r2SCAN+U predicts that orthorhombic Ba2Sm2Fe4O11 (space group Cmmm) has a bulk modulus of 160 GPa. r²SCAN gives double perovskite barium dysprosium niobate a bulk modulus of 151 GPa. r²SCAN predicts that tetragonal La2MgCu3Ge4 (space group P-4m2) has a bulk modulus of 89 GPa. r2SCAN+rVV10 gives orthorhombic C12H12CdO6 (space group C222_1) a bulk modulus of 18 GPa. r²SCAN predicts that ScPd2Zn (space group P4/mmm) has a bulk modulus of 136 GPa. r2SCAN+rVV10 gives monoclinic CoPdTe4 (space group P2/m) a bulk modulus of 56 GPa. r²SCAN predicts that tetragonal ScMg4Rh5 (space group P4/mmm) has a bulk modulus of 132 GPa. r2SCAN+rVV10 gives triclinic C24H24MnN6O4 (space group P-1) a bulk modulus of 20 GPa. r²SCAN predicts that Ca5Cu2Au (space group I4/mcm) has a bulk modulus of 37 GPa. r2SCAN+rVV10 gives monoclinic FePdTe4 (space group P2/m) a bulk modulus of 49 GPa. r²SCAN gives tetragonal La2Ir4Sn3Ge (space group P-4m2) a bulk modulus of 141 GPa. r²SCAN predicts that orthorhombic BaMg2Rh (space group Cmcm) has a bulk modulus of 35 GPa. r²SCAN predicts that tetragonal BaRuIrB2 (space group I-4m2) has a bulk modulus of 97 GPa. r2SCAN+rVV10 gives monoclinic C8H8O14P2Sn4 (space group P2_1/c) a bulk modulus of 21 GPa. r²SCAN gives Ba2SnOF6 (space group Cc) a bulk modulus of 61 GPa. r²SCAN predicts that LaNi3ZnAl (space group P2/m) has a bulk modulus of 118 GPa. r²SCAN gives Dy2Fe2Si2C (space group C2/m) a bulk modulus of 110 GPa. r²SCAN predicts that tetragonal BaAl3Ge (space group I4mm) has a bulk modulus of 54 GPa. r²SCAN predicts that cubic ScRuIn3 (space group Pm-3m) has a bulk modulus of 106 GPa. r²SCAN gives tetragonal Ca2LaAg3 (space group P4/mmm) a bulk modulus of 43 GPa. r²SCAN gives monoclinic Sc6As2S (space group C2/m) a bulk modulus of 83 GPa. r²SCAN gives monoclinic Y2CuSn2 (space group C2/m) a bulk modulus of 77 GPa. r²SCAN gives tetragonal SrCoRuSi2 (space group I-4m2) a bulk modulus of 82 GPa. r²SCAN predicts that trigonal Ta3V8W (space group P3m1) has a bulk modulus of 220 GPa. r²SCAN predicts that Fe2Rh4InAl (space group P4/mmm) has a bulk modulus of 202 GPa. r²SCAN gives tetragonal Fe2Rh4ZnAl (space group P4/mmm) a bulk modulus of 216 GPa. r²SCAN predicts that monoclinic FeCoSn2 (space group P2/m) has a bulk modulus of 107 GPa. r²SCAN gives Ta2Al3 (space group C2/m) a bulk modulus of 151 GPa. r²SCAN predicts that Zn2GaV3O11 (space group P-1) has a bulk modulus of 137 GPa. r²SCAN predicts that ZrTiCo4 (space group F-43m) has a bulk modulus of 170 GPa. r2SCAN+rVV10 gives Sr2ZnSb2 (space group Ibam) a bulk modulus of 42 GPa. r²SCAN gives tetragonal MgMnPdPt (space group I-4m2) a bulk modulus of 138 GPa.